Calculations on rhombohedral ordered Si₀.₃Ge₀.₇ (space group #160) with DFT-LDA yield a hole mass (harmonic mean over directions) of 0.106 m_e.
Calculations on Ba2HfZrSi2O10 (space group P-1) with vdW-DF (remark: doubtful) yield a hole mass (harmonic mean over directions) of 2.342 m_e.
With r2SCAN meta-GGA, we obtain for monoclinic LiC₂Se₂ (space group #12) a hole mass (harmonic mean over directions) of 0.555 m_e.
Calculations on orthorhombic ordered Mg₀.₅Hg₀.₅S (space group #26) with DFT (PBEsol) yield a hole mass (harmonic mean over directions) of 0.466 m_e, a shear modulus (Hill average) of 16.35 GPa, a Young's modulus (Hill average) of 44.87 GPa, an energy relative to the P-4m2 structure of -0.84 meV/atom and a Poisson's ratio (Hill average) of 0.372.
Calculations on monoclinic Sr₂SnPbBr₈ (space group #12) with r2SCAN meta-GGA yield a hole mass (harmonic mean over directions) of 1.162 m_e.
With r2SCAN meta-GGA, we obtain for trigonal RbKZrF₆ (space group #149) (remark: doubtful) a hole mass (harmonic mean over directions) of 5.824 m_e.
With TASK, we obtain for monoclinic RbKNa₄H₆ (space group #12) (remark: doubtful) a hole mass (harmonic mean over directions) of 2.305 m_e.
With r2SCAN+rVV10, we obtain for rhombohedral KLi₆AsO₆ (space group #166) a hole mass (harmonic mean over directions) of 1.729 m_e.
With MS-PBEl, we obtain for orthorhombic BeCd₃SeTe₃ (space group #25) a hole mass (harmonic mean over directions) of 0.220 m_e.
With rVV10, we obtain for monoclinic As₄Se₄IBr₃ (space group #8) a hole mass (harmonic mean over directions) of 1.156 m_e, a shear modulus (Hill average) of 11.02 GPa, a Young's modulus (Hill average) of 28.73 GPa, a highest zone-centre vibration of the computed cell of 233.3 cm⁻¹, an energy of mixing from AsSeBr and AsSeI in the P21/m structure of 1.572 meV/atom and a Poisson's ratio (Hill average) of 0.303.
Calculations on HfP2O6F2 (space group P-3m1) with r2SCAN+D3(BJ) (remark: doubtful) yield a hole mass (harmonic mean over directions) of 2.229 m_e.
With HSE06 hybrid DFT, we obtain for monoclinic SnSi₂Ge₂O₉ (space group #5) (remark: doubtful) a hole mass (harmonic mean over directions) of 3.162 m_e.
Calculations on monoclinic AlScGe₂O₇ (space group #5) with DFT (PBEsol) (remark: doubtful) yield a hole mass (harmonic mean over directions) of 3.598 m_e.
With TASK, we obtain for tetragonal ScGa₅N₆ (space group #115) a hole mass (harmonic mean over directions) of 0.691 m_e.
With N12, we obtain for Sc2Cu2S2TeSe (space group Cm) (remark: doubtful: the gap is so narrow that the bands may be inverted) a hole mass (harmonic mean over directions) of 0.269 m_e.
With r2SCAN meta-GGA, we obtain for rhombohedral ordered K₂S₀.₅Te₀.₅ (space group #166) (remark: doubtful: two programs disagree under PBEsol) a hole mass (harmonic mean over directions) of 2.118 m_e.
With MS-B86bl, we obtain for monoclinic Na₂YSbTe₄ (space group #10) a hole mass (harmonic mean over directions) of 0.330 m_e.
Calculations on hexagonal AuIrO₂ (space group #194) with HISS (remark: doubtful) yield a hole mass (harmonic mean over directions) of 1.051 m_e.
Calculations on tetragonal Ca₂GeSiN₄ (space group #82) with r2SCAN meta-GGA (remark: doubtful) yield a hole mass (harmonic mean over directions) of 1.092 m_e.
Calculations on orthorhombic Mg₃Se₂Te (space group #44) with WC yield a hole mass (harmonic mean over directions) of 0.726 m_e, a shear modulus (Hill average) of 13.69 GPa, a Young's modulus (Hill average) of 37.23 GPa, a Poisson's ratio (Hill average) of 0.360 and a longitudinal speed of sound in a polycrystal of 4.264 km/s.
Calculations on monoclinic KAsF₄ (space group #5) with TASK (remark: doubtful) yield a hole mass (harmonic mean over directions) of 7.735 m_e.
Calculations on cubic K₃TlF₄ (space group #221) with DFT (PBEsol) yield a hole mass (harmonic mean over directions) of 0.546 m_e, a shear modulus (Hill average) of 16.51 GPa, a Young's modulus (Hill average) of 42.77 GPa, a highest zone-centre vibration of the computed cell of 172.7 cm⁻¹, a Poisson's ratio (Hill average) of 0.295 and a longitudinal speed of sound in a polycrystal of 3.658 km/s.
Calculations on rhombohedral Cs₃AsS₃ (space group #160) with r2SCAN meta-GGA (remark: doubtful) yield a hole mass (harmonic mean over directions) of 2.342 m_e.
With DFT-LDA, we obtain for cubic NbPtGa (space group #216) (remark: doubtful) a hole mass (harmonic mean over directions) of 0.157 m_e.
With r2SCAN meta-GGA, we obtain for Ge5S2Se2Te (space group R3m) a hole mass (harmonic mean over directions) of 0.465 m_e.
Calculations on trigonal Ba₃STe₂ (space group #164) with WC yield a hole mass (harmonic mean over directions) of 0.454 m_e.
Calculations on trigonal InGeCrF₆ (space group #143) with TM yield a hole mass (harmonic mean over directions) of 3.918 m_e and a largest spin moment on one atom of 2.807 μB.
With r2SCAN meta-GGA, we obtain for tetragonal BeHg₂MgTe₄ (space group #82) a hole mass (harmonic mean over directions) of 0.246 m_e.
Calculations on Zn8SnGe3O16 (space group Cm) with r2SCAN+D3(BJ) (remark: doubtful) yield a hole mass (harmonic mean over directions) of 1.225 m_e.
Calculations on monoclinic Ag₂Zn₂TeO₆ (space group #12) with DFT (PBEsol) yield a hole mass (harmonic mean over directions) of 1.643 m_e, a shear modulus (Hill average) of 25.04 GPa, a Young's modulus (Hill average) of 68.11 GPa, a Poisson's ratio (Hill average) of 0.360 and a longitudinal speed of sound in a polycrystal of 4.301 km/s.
With r2SCAN meta-GGA, we obtain for trigonal Mg₃Cd₂HgTe₆ (space group #156) a hole mass (harmonic mean over directions) of 0.283 m_e.
Calculations on triclinic SrLaZnNbO₆ (space group #1) with DFT-LDA (remark: doubtful) yield a hole mass (harmonic mean over directions) of 0.728 m_e.